Computed values

bare monoclinic-phase HfO2 (-111) substrate, surface Hf atom (bonded to 6 O, and to Cl of the adsorbate; 1.4 Å below the adsorbate-free surface's top heavy atom) beside intact adsorbed SiMe3Cl, coverage 0.76 per nm² by HSE06 ΔSCF on r²SCAN+rVV10 geometries (remark: its lab check passed, but had no case like this; at best metastable, as a reacted form is lower; less sure for a transition metal in a compound) → core-level Hf 4f7/2 binding-energy shift (relative to the substrate's own line) 0.20 eV
aqueous species Y(NH3)(H2O)7³⁺, square antiprismatic, singlet by ωB97M-V/SMD//B3LYP-D4 with no outer waters → intrinsic atomic orbital charge on Y 1.51 e, intrinsic atomic orbital charge on the ammonia ligand 0.21 e, mean intrinsic atomic orbital charge per water ligand 0.18 e, intrinsic atomic orbital charge on the most positive H 0.436 e
clean Mo(110), W atom (in C5O5W; bonded to 5 C, and to 2 Mo of the surface) of the adsorbed product of the step W(CO)6 → W(CO)5* + CO*, coverage 0.89 per nm² by r²SCAN on r²SCAN+rVV10 geometries (remark: the product may have lower forms) → Bader charge of W (ground state) 1.31 e, Bader charge of W (with the core hole, counting its charge) 0.90 e, adsorbate's gain of Bader electrons with the core hole (which overstates the charge transfer) 1.06
reaction CpH* → (Cp)* + H* on Si-terminated PtSi(011) (axes b < a < c) by harmonic transition-state theory on RPBE//rev-vdW-DF2 (remark: a much lower path may exist) → log10 of the forward rate constant in s⁻¹ (200 °C) 0.2, log10 of the forward rate constant in s⁻¹ (300 °C) 2.5, log10 of the forward rate constant in s⁻¹ (400 °C) 4.2, log10 of the backward rate constant in s⁻¹ (300 °C, per site at unit coverages) 3.8, log10 of the reaction probability per collision from the gas (300 °C) -6.1
quartz (silicon dioxide) (P3221), B_{Si} defect, net spin 2 μB at charge +1 and 1 μB at charge 0, in a metastable form at charge 0 by DD-r²SCAN (remark: the same atoms are lower as another defect) → transition level above valence band (+1/0) 1.76 eV, transition level below conduction band (+1/0) 8.83 eV
Si-terminated MoSi2(10-11) slab (hexagonal bulk structure) with SiF3N(CH3)2 adsorbed by rev-vdW-DF2 (remark: this method missed its lab check) → adsorption energy (negative if bound) -0.51 eV, formation energy (against CH4(g), NH3(g), SiH4(g), HF(g) and H2(g)) -3.09 eV
surface reaction NbBr5* + Si* → NbBr4* + SiBr* on the Si-terminated NbSi2(10-12) surface by r²SCAN+rVV10//rev-vdW-DF2 (remark: the same calculation in rev-vdW-DF2 missed its lab check; further bonds break past the saddle) → activation barrier from the separately adsorbed reactants 0.48 eV
tantalum substituting for gallium at the 180-degree domain wall on (21-30) in wurtzite GaN, an IDB* with a kink every 2½ cells, whose step moves those kinks, charge +2, one defect per 87 Å² of wall by r²SCAN on r²SCAN+rVV10 geometries (remark: not checked against measurements; uncorrected for its images' field, which can attract the wall) → binding energy to the wall (positive if they attract) 0.200 eV, size of its energy difference between the two domains 0.000 eV
dissociation of adsorbed CH3CHI into adsorbed CH2CHI and H on Ru(0001) by RPBE//rev-vdW-DF2 (remark: a reactant or product has no intact minimum; further bonds break past the saddle; the top lies below the separated reactants or products) → activation barrier from the adsorbed reactant -0.11 eV
gaseous W(NtBu), name: (tert-butylimido)tungsten by ωB97X-D3(BJ) → zero-point energy 3.461 eV
bare W(110), (cyclopentadienyl)tris(dimethylamido)hafnium adsorbed on a full inhibitor layer of CF3COOH (bound by CF3COOH → C2OF3* + O* + ½ H2; 3.4 per nm²), 1.48 nm² cell by optB88-vdW//r²SCAN+rVV10 (remark: not checked against measurements; the adsorbed precursor is ionized, so this holds only at about one per cell) → molecular adsorption energy (negative if bound) -1.53 eV
gas-phase dissociative electron attachment e⁻ + SnMe(OMe) → SnMe + OCH3⁻ by B2GP-PLYP-D3(BJ)//ωB97X-D3(BJ) (remark: not checked against measurements) → thermochemical threshold energy at 0 K 1.92 eV